Simulation summary

PBEsol predicts that a neutral Pb vacancy (next to 1 S and 5 Se) in ordered PbS₀.₁₂₅Se₀.₇₅Te₀.₁₂₅ (#65) (periodic cell with 32 atoms) has a theoretical largest spacing between adjacent energy levels near the Fermi level of 0.390 eV and a theoretical energy of the lowest unoccupied state relative to the highest occupied state of 0.000 eV.
r2SCAN gives In substituting for Si (next to 4 C) in Sn2Si3C2Ge3 (I-4m2) (1 in 15) a DOS within ~0.4 eV of EF of 0.088 states/eV per atom.
TPSS predicts that NbSe₂ (#194) has a DOS within ~0.4 eV of EF of 0.619 states/eV per atom.
SCAN predicts that a neutral Pt vacancy in Al₃Pt₂ (#164) (45-atom simulation cell, Pt-rich chemical potentials) (remark: doubtful: it includes the strain energy of another functional's geometry) has a ΔEf of 3.8 eV.
LDA predicts that a P-on-S substitution (site 1 of 5) in CdS₅SeZn₅ (#8) (1 out of 15) (remark: doubtful: it includes the strain energy of another functional's geometry) has a substitutional energy of 2.5 eV.
HSE06 gives BiCuF₂S (#63) a length of lattice vector a of 3.863 Å, a b-axis length of 13.26 Å, a c of 7.206 Å, a density of 6.163 g cm⁻³, a mean nearest-neighbour distance of 2.252 Å and a shortest interatomic contact of 2.151 Å.
SevenNet-l3i5 (machine-learned potential) predicts that the Ba₂BiI(11-20) surface (#166) (12.6 Å slab) has a surface energy σ of 0.3 J/m^2.
HSE06 gives the (11-20) surface of RbLiPdF6 (P312) (10.5 Å film) a surface energy σ of 0.9 J/m^2.
HISS predicts that a slab cut parallel to the (001) plane of In₂Zr (approximately 14 Å thick, with Zn on the outermost In sites) has a theoretical Eg of 0.0 eV.
HSE06 predicts that the Ca₄NSb₂(100) surface (#139) (7.1 Å slab) has a theoretical Eg of 0.0 eV.
optPBE-vdW predicts that NY₂ (#141) has a DOS within ~0.4 eV of EF of 0.869 states/eV per atom.
HSE06 predicts that the (100) surface of MgPt5Al2 (I4/mmm) (6.0 Å film) has a theoretical Eg of 0.0 eV.
HSE06 gives a Hf-on-Ti substitution in AlO₉Sr₃Ti₂ (#164) (1 out of 6) a DOS within ~0.4 eV of EF of 0.310 states/eV per atom.
TASK gives Mo₃Nb₄Ru₇ (#10) a DOS within ~0.4 eV of EF of 0.587 states/eV per atom.
r2SCAN gives Co₂Ta (#227) a DOS within ~0.4 eV of EF of 1.008 states/eV per atom, a spin polarization near EF of 4.54 % and a maximum site-projected spin moment of 1.460 μB.
r2SCAN predicts that a Nb-on-Ti substitution in BaN₂Ti (#129) (1 out of 8) has a length of lattice vector a of 4.003 Å, a c of 8.026 Å, a mean distance between the dopant and the closest atom of 1.855 Å and a change in cell volume per atom of 0.721 %.